Calculations on a surface Ga atom (bonded to 3 O, and to N of the adsorbate; 1.1 Å below the adsorbate-free surface's top heavy atom) beside intact adsorbed SiH2(NEt2)2 on amorphous InGaZnO4 with 6.9 OH groups/nm² (0.43 nm⁻² coverage) with HSE06 ΔSCF on r2SCAN+rVV10 geometries (remark: its lab check passed, but had no case like this; one small patch, and a learned potential made the glass; the surface is metastable, as it has a lower form; its calibration, in a metal, may not carry over; at best metastable, as a reacted form is lower; a bond of the surface opens) yield a Ga 2p3/2 core-level binding energy (CLBE, from the surface's pre-adsorption vacuum level, aligned to one measured peak) of 1122.33 eV.
Calculations on Cu at the Zn position in zinc oxide (total magnetic moment 2 μB for q = +1 and 1 μB for q = 0) with DD-r2SCAN + one-dimensional multiphonon theory with HSE06 coupling (remark: from an extrapolated curve; such values missed their lab check badly, and real capture can be far faster) yield a hole capture cross section by direct multiphonon emission at 300 K for the defect in charge state 0 of 1.8e-14 cm².
With HSE06 ΔSCF, we obtain for a Si atom (bonded to 3 O at 1.60 to 1.80 Å and 1 Hf at 3.02 Å; 1.2 Å from the defect's centre; 0.3 Å into the amorphous HfO2 from the SiO2/HfO2 interface nearest the channel's upper face) at an O vacancy (charge 0; 0.1 Å into the amorphous SiO2 from the SiO2/HfO2 interface nearest the channel's upper face) in a stack of Si(001)/SiO2/HfO2 stack (remark: atoms' shifts narrowly missed their lab check; one small model of the interface; the frozen core made Si's shifts 12% too large in test molecules) a ΔEB(Si 2p) relative to the same atom in the defect-free system of -1.00 eV.
With binary-encounter-Bethe (BEB) theory on G0W0 levels//ωB97X-D3(BJ), we obtain for gaseous GaMe(nPr) (name: methyl(propyl)gallium) (remark: not checked against measurements) a total EI cross section (50 eV) of 15.3 Å², a total EI cross section (70 eV) of 16.0 Å², a total EI cross section (100 eV) of 15.4 Å², a total EI cross section (200 eV) of 12.2 Å², a total EI cross section (500 eV) of 7.31 Å² and a total EI cross section (1000 eV) of 4.52 Å².
With HSE, we obtain for cation-anion co-doped m-Hf0.5Zr0.5O2 (P21/c), La on 3.12% of cation sites, H on 1.56% of anion sites (σ = 0, single SQS configuration, Zr16Hf15LaO63H) (remark: not checked against measurements) a smallest pseudocubic lattice constant of 5.157 angstrom, a bpc (apc ≤ bpc ≤ cpc) of 5.199 angstrom and a largest pseudocubic lattice parameter of 5.324 angstrom.
Calculations on an O vacancy with 2 H atoms added near the interface between orthorhombic Hf0.5Zr0.5O2(100) and amorphous SiO2 (located 3.0 Å inside the orthorhombic Hf0.5Zr0.5O2 layer from interface 1) with r²SCAN (remark: one site in one model; a nearby site is lower; a lower state of another sort isn't counted; the passivant doesn't stay bonded at the defect; its depth differs with its charge; not checked against measurements) yield a binding energy (positive if bound) relative to 2 free H atoms (Fermi level at the VBM of orthorhombic Hf0.5Zr0.5O2) of 8.57 eV.
Calculations on an In atom (bonded to 5 O at 2.09 to 2.20 Å) in amorphous InZnO_x (In/Zn = 5/1) (quenched structure 5, no defects) with LAK on r2SCAN geometries (remark: such values missed their lab check, which had only other elements; a learned potential made the glass) yield a ¹¹⁵In C_Q of 100 MHz.
With r2SCAN+rVV10, we obtain for the reaction Mg-O-H* + TiCl4 → Mg-O-TiCl3* + HCl (next cycle's ligand exchange; following O-H* + MgCp2 → O-Mg(C5H5)* + CpH and then O-Mg(C5H5)* + H2O → O-Mg(OH)* + CpH; the grafted Mg is bonded to two O and one OH of the surface) on α-cristobalite SiO2(101) with 4.9 single silanols per nm² (1.63 nm² cell) (remark: the reference surface relaxed to a lower form; the starting fragment isn't quite the equation's; so low a frequency is only rough) a lower bound on the imaginary frequency of the transition state of 118 cm⁻¹.
Calculations on Mo at an interstitial site in orthorhombic antimony selenide (growth conditions chosen to minimise the dopant's formation energy, Mo chemical potential -1.3 eV referenced to the element) with r2SCAN+rVV10 with HSE06 band edges (remark: a lower state may be missing; not checked against measurements) yield a defect formation energy ΔHD,q (q = -1, EF = EV) of 4.11 eV, a defect formation energy ΔHD,q (q = -2, EF = EV) of 4.96 eV, a defect formation energy ΔHD,q (q = -3, EF = EV) of 6.14 eV, a defect formation energy ΔHD,q (q = -4, EF = EV) of 7.37 eV and a defect formation energy E^f for a mid-gap Fermi level of 2.09 eV.
With r2SCAN on r2SCAN+rVV10 geometries, we obtain for a C atom (in a molecule with no bond to the surface; bonded to 3 H and Ga; C-Ga 1.88 Å) of intact adsorbed GaMe3 on bare (10-10) face of beta-Si3N4 (0.76 nm⁻² coverage) (remark: partly dissociated, with a bond stretched by over 18%; at best metastable, as a reacted form is lower; less sure, as electrons probably drifted into a level that the hole pulls down) a Bader charge on C in the core-hole state, including the charge of the hole of -1.27 e and a Bader electrons gained by the adsorbate upon core-hole creation (overestimates the charge transfer) of 0.29.
Calculations on a C atom (bonded to 2 O) of intact adsorbed CO2 on F-terminated amorphous Al2O3 (7.2 F nm⁻²) (0.90 nm⁻² coverage) with r2SCAN ΔSCF on r2SCAN+rVV10 geometries (remark: not checked against measurements; one small patch, and a learned potential made the glass; the surface is metastable, as it has a lower form; less sure, as electrons probably drifted into a level that the hole pulls down) yield a C 1s binding energy shift relative to C bonded to 2 O in gas-phase CO2 of 0.83 eV and a final-state effect on the C 1s core-electron binding energy shift from C bonded to 2 O in gaseous CO2 of -1.36 eV.
With GGA-PBEsol, we obtain for a kink in a step parallel to the [1-10] direction on the (110) facet of iridium (Fm-3m) (stepped and kinked (10 11 -2) surface, not reconstructed, inter-kink distance = 10.8 Å, terrace width = 10.1 Å, at the Ir site coordinated by 6 atoms within 3.25 Å) a displacement u⊥ from the bulk lattice site (normal to the vicinal plane, positive outwards) of -0.19 angstrom, an average change from bulk in the lengths of bonds to neighboring atoms of -3.6 % and an εd − EF (occupied states only) of -2.79 eV.
With LDA on r2SCAN+rVV10 geometries, we obtain for a shorted capacitor of tetragonal (P4mm) KNbO3 (001) between Ru-ended RuAl(001) electrodes (16 cation planes thick, ending in NbO2 below and KO above, CsCl-type RuAl strained to fit the film, abrupt single-domain model, polarized toward the top interface) (remark: not checked against measurements; the electrode is strained by up to 5.8%; sensitive to the k-mesh; carriers spilled into the film in r2SCAN+rVV10, so barriers and fields reflect a pinned band edge, not the interface) an Ez in the film (+z along the out-of-plane polarization) of -2.0 MV/cm.
With r2SCAN ΔSCF, we obtain for a Ga atom (neighbours O at 1.85, 1.92, 1.92, 1.97 and 2.22 Å; nearest metal Ga at 2.95 Å; 3.56 Å from the defect) at an O vacancy (charge +2; the missing O was bonded to 3 Ga; nearest metals Ga at 1.6 Å, Ga at 2.1 Å, Ga at 2.2 Å, Ga at 3.1 Å and Ga at 3.3 Å) in Ga2O3 (amorphous) (remark: not checked against measurements; a learned potential made the glass; includes a lasting rearrangement of the glass; without the cell's charged background, about 0.2 eV higher per unit of positive charge) a Ga 2p binding energy relative to the average for gallium in the defect-free film of 0.26 eV.
Calculations on an In atom (bonded to 7 O at 2.10 to 2.44 Å) in amorphous In-Ga oxide (In:Ga = 2:1) (defect-free, quenched sample 8) with LAK on r2SCAN geometries (remark: such values missed their lab check, which had only other elements; a learned potential made the glass) yield a ¹¹⁵In C_Q of -194 MHz.
Calculations on ReCl5 + H2O2 → Re(OOH)Cl4 + HCl (gas-phase protonolysis) with ωB97M-V//ωB97X-D3(BJ) yield an Eckart tunneling correction factor for the highest transition state at 100 °C of 1.8, an Eckart tunneling correction factor for the highest transition state at 200 °C of 1.4, an Eckart tunneling correction factor for the highest transition state at 300 °C of 1.3 and an Eckart tunneling correction factor for the highest transition state at 400 °C of 1.2.
Calculations on an N vacancy with added H near the interface of SiO2 on the polar faces of Al0.25Ga0.75N (1.3 Å into the Al0.25Ga0.75N from interface 1, the metal face, (0001), of Al0.25Ga0.75N against SiO2) with HISS (remark: one site in one model; shallow levels aren't counted; the passivant doesn't stay bonded at the defect; includes a wider rearrangement of the stack; the defect moves or rebonds away from this site; its depth differs with its charge) yield a lowest-energy charge state with the Fermi level at the Al0.25Ga0.75N valence band edge of 4 e.
Calculations on the third intermediate in the aqueous cleavage of the Si-N bond of Si(NH2)2(OH)-NH2 (a cluster model of silicon nitride) by HO2⁻ (keeping its O-O bond) (3 further explicit waters, etchant at 1 mol/L, associative path; at this point: adduct) with B3LYP-D4/C-PCM yield a d(Si–N) for the bond to the leaving group of 2.074 angstrom.
Calculations on Ti54Al36C10 in the amorphous state (quenched from the melt) with r2SCAN on PBEsol geometries (remark: some light atoms bonded to each other; a learned potential made the glass) yield an approximate Ti contribution to the projected density of states at the Fermi level of 96 %, an approximate Al contribution to the projected density of states at the Fermi level of 3 % and an approximate C contribution to the projected density of states at the Fermi level of 1 %.
Calculations on the band of the antisymmetric Hf-O stretch of O bonded to three Hf (mixed with the antisymmetric Hf-O stretch of O bonded to two Hf; the highest in wavenumber of 3 such; one mode per cell) at the reacting site after the step O-H* + (O)2HfCl2* → (O)3HfCl* + HCl (earlier: HfCl4 binds at O-H and loses Cl as HCl, then the grafted group loses Cl as HCl to another O-H; one surface proton had also moved) on (001) facet of monoclinic HfO2 hydroxylated to 7.6 bridging OH sites per nm² (cell area 1.1 nm²) with r2SCAN+rVV10 (remark: not checked against measurements; the product may have lower forms) yield an infrared band strength per cell for out-of-plane polarisation of 120 km/mol.
Calculations on Hf(NH2)Br* → HfBr* + NH2* on Hf/N-terminated HfN(100) with rev-vdW-DF2 (remark: this method puts whole depositions too far uphill) yield an energy of reaction with all species adsorbed separately of 1.46 eV.
Calculations on Cu at the Ga position in gallium phosphide (total magnetic moment 2 μB for q = 0 and 1 μB for q = -1) with r²SCAN (remark: such values missed their lab check) yield a relaxation energy in charge state 0, from the equilibrium geometry of charge state -1 of 0.07 eV, a S (q = 0, from the q = -1 geometry) of 3.6, an effective mode energy in charge state 0, one-dimensional 0/-1 configuration coordinate of 16 meV, a relaxation energy in charge state -1, from the equilibrium geometry of charge state 0 of 0.08 eV, a S (q = -1, from the q = 0 geometry) of 3.9 and an effective mode energy in charge state -1, one-dimensional 0/-1 configuration coordinate of 17 meV.
Calculations on hydrogen interstitial (H_i) in amorphous SnO2 (H sitting 1.72 Å from the Sn it is bonded to, first O neighbour of H at 2.40 Å, defect in the -1 charge state) with r²SCAN (remark: a learned potential made the glass; this method's wavenumbers just missed their lab check) yield a highest harmonic vibrational frequency of H of 1896 cm⁻¹ and a Bader charge of H of -0.34 e.
Calculations on Au at the Ru(0001)/TiN(111) coincidence interface with Ti-terminated TiN (interfacial solute density of one atom per 1.01 nm², 16:13 surface cells in coincidence at 13.9°, TiN side strained by 0.3% and 0.3%) with RPBE (remark: the same calculation in r2SCAN missed its lab check; an idealized interface, with no sites tried inside the TiN; the conductor would break within itself first) yield a free-surface minus interface segregation energy per solute atom (Rice-Wang, negative = embrittling), with the solute on the TiN fracture surface of -1.57 eV.